Simulation summary

[PBE0-D3(BJ)//ωB97X-D3(BJ)] gas-phase ligand exchange Cu(dmap)2 + AlCl3 → Cu(dmap)Cl + Al(dmap)Cl2, dmap: 1-dimethylamino-2-propoxide (remark: not checked against measurements): activation enthalpy at 298 K (from separated reactants, doublet path) = -116.5 kJ/mol
[harmonic transition-state theory on optB88-vdW//rev-vdW-DF2] the reaction Mo((CH3)3CN)2(N(CH3)2)2* → Mo((CH3)3CN)2(CH3NCH2)(N(CH3)2)* + H* on Mo(321) precovered with 5.4 CH3 per nm², 1.67 nm² cell (remark: the same calculation in rev-vdW-DF2 missed its lab check on clean surfaces' barriers; the barrier may be far too high, as the path may not begin at the reactant's lowest pose; the layer rearranges into a higher form than its reference, and a lower one may exist; the search may have missed a lower arrangement of the layer; may be too fast, as any rise to the separated fragments isn't counted): log10 of the reaction probability per collision from the gas (300 °C, if the layer doesn't block it) = -8.0
[ωB97X-D3(BJ)] reactant complex of the gas-phase reaction Ru(C2H5)Cp(CO)2 + Si(NH2)(OSiH3)3 → Ru(NHSi(OSiH3)3)Cp(CO)2 + C2H6, singlet; second reactant: a molecular model of an amino group on oxide; surface modeled: silicon oxynitride: H-C distance (bond that the reaction forms) = 3.39 Å, H-C Mayer bond order (bond that the reaction forms) = 0.00
[r2SCAN] wurtzite GaN (space group P63mc), Mn on Ga's site next to Si on Ga's site, charge 0, Cs symmetry, local vibrational mode: the 2nd highest of 8 (remark: may lie within the host's longitudinal optical band): isotope shift of the harmonic wavenumber (³⁰Si in place of ²⁸Si at the defect's Si) = -5.6 cm-1, isotope shift of the harmonic wavenumber (¹⁵N in place of ¹⁴N at an N 1.78 Å from the defect's Si) = -2.5 cm-1
[r2SCAN with semicore states] amorphous In-Zn oxide (In:Zn = 1:3), Zn atom (bonded to 4 O at 1.92 to 2.07 Å), defect-free, quenched sample 6 (remark: such values missed their lab check; a learned potential made the glass): quadrupole coupling C_Q of ⁶⁷Zn = -22.8 MHz
[r2SCAN] monolayer α-In2Se3-type In2SeTe2 whose planes run Te, In, Se, In, Te from the bottom, relaxed from a polar start, fourfold metal below and sixfold above (remark: not checked against measurements): calculated band gap = 1.27 eV
[r2SCAN on r2SCAN+rVV10 geometries] clean (100)-oriented TiN surface, surface Ti atom (bonded to 5 N, and to Si of the adsorbate; level with the adsorbate-free surface's top heavy atom) beside the adsorbed product of the step Si2H6 → SiH3* + SiH3*, coverage 0.86 per nm² (remark: the product may have lower forms): Bader charge of Ti (ground state) = 1.76 e, Bader charge of Ti (with the core hole, counting its charge) = 1.37 e
[HSE06] m-ZrO2, N_{O}–Ga_{Zr} complex, charge +3, spin 1/2, on the O site with 3 Zr at a mean 2.09 Å, about C1 symmetry, nucleus: Zr with 7 O at 2.03 to 2.43 Å, 3.44 Å from the atom with the most spin (remark: the isotropic part is numerically unsure by about 3 MHz; the isotropic part lacks core polarization): principal ⁹¹Zr hyperfine value (smallest in size) = -2.87 MHz, principal ⁹¹Zr hyperfine value (middle in size) = -3.00 MHz, principal ⁹¹Zr hyperfine value (largest in size) = -6.28 MHz
[PBEsol on rescaled r2SCAN geometries] Mo3Si (space group Pm-3n), Br trapped at a vacancy of Si, Br next to 12 Mo, including the vacancy's formation, Br taken from Br2 gas, removed Si referred to the pure element (remark: not checked against measurements): solution energy (without zero-point energy) = 5.08 eV, solution energy (with zero-point energy from r2SCAN) = 5.09 eV
[rev-vdW-DF2] the reaction SiH3N(C(CH3)(NCH(CH3)2))(CH(CH3)2)* → SiH2N(C(CH3)(NCH(CH3)2))(CH(CH3)2)* + H* on Co/Si-terminated CoSi2(110) (remark: not checked against measurements; a lower, chelated state may have been missed): reaction energy (each species adsorbed separately) = -1.43 eV
[PW6B95-D3(BJ)//ωB97X-D3(BJ)] gas-phase ligand exchange between In(CH3)3 and GeH4 to form InH(CH3)2 and GeH3CH3 (remark: not checked against measurements): reaction enthalpy at 298 K = -7.5 kJ/mol
[r2SCAN-D4//ωB97X-D3(BJ)] reactant complex of the gas-phase oxidative addition RhCp(CO) + HF → RhHCpF(CO), singlet (remark: not checked against measurements): enthalpy at 298 K relative to the separated reactants = -37.9 kJ/mol